Calculated properties

When gaseous AsMe2(OSiMe3) (name: dimethyl(trimethylsiloxy)arsine) is calculated with binary-encounter-Bethe (BEB) theory on Hartree-Fock orbitals with an ωB97M-V threshold (remark: not checked against measurements), the total ionisation cross section σ_ion for 70 eV electrons is 22.4 Å², the total ionisation cross section σ_ion for 100 eV electrons is 21.7 Å², the total ionisation cross section σ_ion for 200 eV electrons is 17.1 Å², the total ionisation cross section σ_ion for 500 eV electrons is 9.91 Å² and the total ionisation cross section σ_ion for 1000 eV electrons is 5.98 Å².
We ran binary-encounter-Bethe (BEB) theory on G0W0 levels//ωB97X-D3(BJ) on gaseous Si(vinyl)Cl2 (name: dichloro(vinyl)silicon) (remark: not checked against measurements) and found that its total ionisation cross section σ_ion for 70 eV electrons is 15.1 Å², its total ionisation cross section σ_ion for 100 eV electrons is 14.4 Å², its total ionisation cross section σ_ion for 200 eV electrons is 11.0 Å², its total ionisation cross section σ_ion for 500 eV electrons is 6.26 Å² and its total ionisation cross section σ_ion for 1000 eV electrons is 3.74 Å².
When gaseous As(SiMe3)Cl2 (name: dichloro(trimethylsilyl)arsine) is calculated with binary-encounter-Bethe (BEB) theory on G0W0 levels//ωB97X-D3(BJ) (remark: not checked against measurements), the total ionisation cross section σ_ion for 70 eV electrons is 24.1 Å², the total ionisation cross section σ_ion for 100 eV electrons is 22.8 Å², the total ionisation cross section σ_ion for 200 eV electrons is 17.4 Å², the total ionisation cross section σ_ion for 500 eV electrons is 9.83 Å² and the total ionisation cross section σ_ion for 1000 eV electrons is 5.86 Å².
We ran binary-encounter-Bethe (BEB) theory on G0W0 levels//ωB97X-D3(BJ) on gaseous Ge(CH2Ph)Cl3 (name: (benzyl)trichlorogermane) (remark: not checked against measurements) and found that its total ionisation cross section σ_ion for 70 eV electrons is 29.6 Å², its total ionisation cross section σ_ion for 100 eV electrons is 28.4 Å², its total ionisation cross section σ_ion for 200 eV electrons is 22.0 Å², its total ionisation cross section σ_ion for 500 eV electrons is 12.7 Å² and its total ionisation cross section σ_ion for 1000 eV electrons is 7.62 Å².
We ran binary-encounter-Bethe (BEB) theory on G0W0 levels//ωB97X-D3(BJ) on gaseous Pt(O2CH) (name: (formato)platinum) (remark: not checked against measurements) and found that its total ionisation cross section σ_ion for 70 eV electrons is 13.0 Å², its total ionisation cross section σ_ion for 100 eV electrons is 12.9 Å², its total ionisation cross section σ_ion for 200 eV electrons is 10.7 Å², its total ionisation cross section σ_ion for 500 eV electrons is 6.52 Å² and its total ionisation cross section σ_ion for 1000 eV electrons is 4.01 Å².
When gaseous SbH2(OiPr) (name: dihydrido(isopropoxo)antimony) is calculated with binary-encounter-Bethe (BEB) theory on G0W0 levels//ωB97X-D3(BJ) (remark: not checked against measurements), the total ionisation cross section σ_ion for 70 eV electrons is 16.0 Å², the total ionisation cross section σ_ion for 100 eV electrons is 15.3 Å², the total ionisation cross section σ_ion for 200 eV electrons is 12.0 Å², the total ionisation cross section σ_ion for 500 eV electrons is 6.93 Å² and the total ionisation cross section σ_ion for 1000 eV electrons is 4.18 Å².
When gaseous GeMe(NH2) (name: amido(methyl)germanium) is calculated with binary-encounter-Bethe (BEB) theory on G0W0 levels//ωB97X-D3(BJ) (remark: not checked against measurements), the total ionisation cross section σ_ion for 70 eV electrons is 10.1 Å², the total ionisation cross section σ_ion for 100 eV electrons is 9.58 Å², the total ionisation cross section σ_ion for 200 eV electrons is 7.31 Å², the total ionisation cross section σ_ion for 500 eV electrons is 4.16 Å² and the total ionisation cross section σ_ion for 1000 eV electrons is 2.49 Å².
When gaseous RhS (name: rhodium monosulfide) is calculated with binary-encounter-Bethe (BEB) theory on G0W0 levels//ωB97X-D3(BJ) (remark: not checked against measurements), the total ionisation cross section σ_ion for 70 eV electrons is 11.5 Å², the total ionisation cross section σ_ion for 100 eV electrons is 11.0 Å², the total ionisation cross section σ_ion for 200 eV electrons is 8.63 Å², the total ionisation cross section σ_ion for 500 eV electrons is 5.06 Å² and the total ionisation cross section σ_ion for 1000 eV electrons is 3.06 Å².